Simulation summary

reaction of RhF6 with H2O2 to form Rh(OOH)F5 and HF in the gas phase by ωB97M-V//ωB97X-D3(BJ) (remark: this method missed its lab check on transition metals' reaction enthalpies; spin-contaminated; a ground state's spin is unsure; a species has a lower, rearranged form) => enthalpy of reaction at 298 K -178.2 kJ mol⁻¹, Gibbs free energy of reaction at 100 °C and 1 bar -180.9 kJ mol⁻¹, Gibbs free energy of reaction at 200 °C and 1 bar -181.6 kJ mol⁻¹, Gibbs free energy of reaction at 300 °C and 1 bar -182.3 kJ mol⁻¹, Gibbs free energy of reaction at 400 °C and 1 bar -183.1 kJ mol⁻¹
metathesis reaction Al(C2H5)2Cl + Zn(C2H5)2 → Al(C2H5)3 + Zn(C2H5)Cl in the gas phase by CCSD(T)//ωB97X-D3(BJ) (remark: not checked against measurements) => enthalpy of reaction at 298 K 17.6 kJ mol⁻¹
metathesis reaction Sn(CH3)4 + SiCl(CH3)3 → Sn(CH3)3Cl + Si(CH3)4 in the gas phase by r²SCAN-D4//ωB97X-D3(BJ) (remark: not checked against measurements) => enthalpy of reaction at 298 K -19.0 kJ mol⁻¹
metathesis reaction Al(CH3)2Cl + GeH4 → AlH(CH3)Cl + GeH3CH3 in the gas phase by PBE0-D3(BJ)//ωB97X-D3(BJ) (remark: not checked against measurements) => enthalpy of reaction at 298 K 21.3 kJ mol⁻¹